Calculated properties

At the r²SCAN level, neutral Vac_N in orthorhombic BeSiN2 (Pna21) (site 4a at 0.08 0.62 0.37, N-rich) shows a unrelaxed formation energy of 6.76 eV and a change of net moment of 1 μB.